Computed values

RbAg2Br2Cl [P21/m]
functional: r2SCAN+rVV10
per-atom electron population of the occupied Cl(3p) states: 5.7
occupied Cl 3p band center relative to the valence band maximum: -1.95 eV

La2MnAgC [P4/mmm, no. 123]
functional: r2SCAN meta-GGA
per-atom electron population of the occupied La(5d) states: 2.2
mean energy of the filled lanthanum 5d states measured from the Fermi level: -1.97 eV
per-atom electron population of the occupied La(4f) states: 0.2
mean energy of the filled lanthanum 4f states measured from the Fermi level: -1.74 eV
per-atom electron population of the occupied Mn(3d) states: 5.5
mean energy of the filled manganese 3d states measured from the Fermi level: -2.78 eV

Rh4Sn3Si [Pm]
functional: r2SCAN meta-GGA
per-atom electron population of the occupied Rh(4d) states: 8.5
mean energy of the filled rhodium 4d states measured from the Fermi level: -2.58 eV
per-atom electron population of the occupied Sn(5s) states: 1.4
mean energy of the filled tin 5s states measured from the Fermi level: -7.71 eV
per-atom electron population of the occupied Sn(5p) states: 2.4
mean energy of the filled tin 5p states measured from the Fermi level: -3.42 eV

Np2ONS [P3m1, no. 156]
functional: r2SCAN meta-GGA
per-atom electron population of the occupied N(2p) states: 3.8
occupied N 2p band center relative to the valence band maximum: -3.31 eV
per-atom electron population of the occupied S(3p) states: 4.5
occupied S 3p band center relative to the valence band maximum: -3.67 eV

TiRhIrCu [F-43m, no. 216]
functional: r2SCAN meta-GGA
per-atom electron population of the occupied Ti(3d) states: 2.7
mean energy of the filled titanium 3d states measured from the Fermi level: -2.59 eV
per-atom electron population of the occupied Rh(4d) states: 8.4
mean energy of the filled rhodium 4d states measured from the Fermi level: -2.61 eV
per-atom electron population of the occupied Ir(5d) states: 8.1
mean energy of the filled iridium 5d states measured from the Fermi level: -2.83 eV

LiRh3Sn5 [Pbcm, no. 57]
functional: r2SCAN meta-GGA
per-atom electron population of the occupied Rh(4d) states: 8.5
mean energy of the filled rhodium 4d states measured from the Fermi level: -2.75 eV
per-atom electron population of the occupied Sn(5s) states: 1.4
mean energy of the filled tin 5s states measured from the Fermi level: -7.55 eV
per-atom electron population of the occupied Sn(5p) states: 2.5
mean energy of the filled tin 5p states measured from the Fermi level: -3.48 eV

MgHf3P4 [P2/c, no. 13]
functional: r2SCAN meta-GGA
per-atom electron population of the occupied Hf(5d) states: 3.0
per-atom electron population of the occupied P(3p) states: 4.1
mean energy of the filled phosphorus 3p states measured from the Fermi level: -3.91 eV

Er2Rh3Ge5 [C2/c, no. 15]
functional: r2SCAN meta-GGA
per-atom electron population of the occupied Ge(4p) states: 2.7
mean energy of the filled germanium 4p states measured from the Fermi level: -3.92 eV

ScIr3B2 [P6/mmm]
functional: r2SCAN meta-GGA
per-atom electron population of the occupied Sc(3d) states: 1.8
mean energy of the filled scandium 3d states measured from the Fermi level: -2.45 eV
per-atom electron population of the occupied Ir(5d) states: 7.8
mean energy of the filled iridium 5d states measured from the Fermi level: -4.18 eV
per-atom electron population of the occupied B(2p) states: 2.6
mean energy of the filled boron 2p states measured from the Fermi level: -5.74 eV

C12H8IN3 [P-1, no. 2]
functional: r2SCAN+rVV10
per-atom electron population of the occupied I(5p) states: 4.1
occupied I 5p band center relative to the valence band maximum: -3.73 eV

KHgI3·H2O [Pna21]
functional: r2SCAN+rVV10
per-atom electron population of the occupied H(1s) states: 0.4
occupied H 1s band center relative to the valence band maximum: -7.77 eV
per-atom electron population of the occupied I(5p) states: 5.5
occupied I 5p band center relative to the valence band maximum: -1.27 eV

CsAgWS4 [P2_1/m, no. 11]
functional: r2SCAN+rVV10
per-atom electron population of the occupied Cs(5p) states: 6.0
occupied Cs 5p band center relative to the valence band maximum: -7.85 eV
per-atom electron population of the occupied Ag(4d) states: 9.7
occupied Ag 4d band center relative to the valence band maximum: -3.67 eV
per-atom electron population of the occupied W(5d) states: 4.7
per-atom electron population of the occupied S(3p) states: 4.6